Computed values

According to HSE06 (relaxed in HSE06), interstitial O in amorphous In-Ga oxide (In:Ga = 1:5) (at a site where it rests at charge 0 as a peroxide ion, with O bonded to Ga at 1.97 Å, Ga at 2.01 Å, and O bonded to Ga at 1.95 Å, In at 2.23 Å) (remark: a learned potential made the glass; not checked against measurements, and a related check on crystals missed; one site in one model) has a defect correlation energy U_eff of -1.08 eV. At the HSE06 (relaxed in HSE06) level, the N-for-O substitution in amorphous In-Zn oxide with 1 In to every 3 Zn (at an O site originally bonded to Zn at 1.99 Å, Zn at 2.02 Å, In at 2.13 Å, In at 2.30 Å) (remark: a learned potential made the glass; not checked against measurements, and a related check on crystals missed; one site in one model) shows a defect correlation energy U_eff of -0.03 eV.